DFT results

N₂Na₄OsS (space group #123) by r2SCAN → density of states within about 0.2 eV of the Fermi level 0.147 states/eV per atom
Al₂H (space group #166) by vdW-DF-cx → density of states within about 0.2 eV of the Fermi level 0.301 states/eV per atom, mean Fermi velocity 12.18 10⁵ m/s
AuCoCuFe (space group #25), biaxially strained by -0.8% in the (001) plane by PBE → density of states within about 0.2 eV of the Fermi level 0.608 states/eV per atom, mean Fermi velocity 4.179 10⁵ m/s, spin polarisation near the Fermi level -46.10 %, largest spin moment on one atom 2.842 μB, energy relative to the unstrained cell 0.164 meV/atom, mean in-plane stress, positive in tension -0.301 GPa
C15 Laves phase BaPd₂, biaxially strained by +1.6% in the (001) plane by LDA (remark: doubtful) → density of states within about 0.2 eV of the Fermi level 0.234 states/eV per atom
Au₃Mn₂Ni₃ (space group #115) by PBEsol (remark: doubtful) → density of states within about 0.2 eV of the Fermi level 0.365 states/eV per atom, spin polarisation near the Fermi level 4.28 %
cubic double perovskite CoFeO₆Sr₂ by LDA → density of states within about 0.2 eV of the Fermi level 0.420 states/eV per atom, spin polarisation near the Fermi level -62.56 %, largest spin moment on one atom 2.556 μB
In2HfMnSi2 (space group P-3m1) by LDA → density of states within about 0.2 eV of the Fermi level 0.724 states/eV per atom, spin polarisation near the Fermi level -29.13 %, largest spin moment on one atom 3.155 μB
Co₂MoW (space group #65) by LDA → density of states within about 0.2 eV of the Fermi level 0.599 states/eV per atom, mean Fermi velocity 4.904 10⁵ m/s